At the DFT-r2SCAN level, Vac(C)[0] in hexagonal Ta3SiC2 (#194) (C-rich) shows a formation energy of 0.6 eV.
At the DFT-r2SCAN level, Mg3AgAu6 (P21/m) shows a net magnetic moment of 0.0 μB/atom.
According to DFT-r2SCAN, tetragonal Tb5TlTe4 (#87) has a shear modulus of 35 GPa and a Young's modulus of 88 GPa.
According to DFT-r2SCAN, the (001) face of monoclinic CrBa2O4 (#14) has an ionization energy of 1.9 eV.
At the the study of doping limits (r2SCAN, against HSE06's band edges) level, orthorhombic HfC2N4 (#60) shows a n-type doping limit below the conduction-band bottom of 0.38 eV.
At the DFT-r2SCAN level, rhombohedral Ti3N2 (#167) shows a volume of 11 Å³/atom.
According to DFT-HSE06, tetragonal BeZnTe2 (#115) has a theoretical least direct gap of 2.79 eV.
At the DFT-r2SCAN level, orthorhombic Ir2Ti (#65) (elements: metals) shows an energy of the cheapest swap of two unlike atoms of 1.42 eV.
At the DFT-r2SCAN level, InSbTe (P21/m) shows a formation energy of -0.3 eV/atom.
At the the study of a defect (r2SCAN, along one configuration coordinate) level, K on Cd's site in Cd5OS4 (I-4m2) shows a width of the defect's emission band at half its height, at 300 K of 0.42 eV and a defect's Huang-Rhys factor of 22.5.
At the RPBE level, the (110) face of cubic Tl4Pt4Rb3 (#217) (remark: relaxed again to a volume 11% larger than its try's) shows an adsorption energy of CO by RPBE of -1.74 eV, an adsorption energy of COOH by RPBE of -1.80 eV and an adsorption energy of CO less that of COOH by RPBE of 0.06 eV.
According to DFT-r2SCAN, cubic IrPS (#198) has a shear modulus of 139 GPa and a Young's modulus of 341 GPa.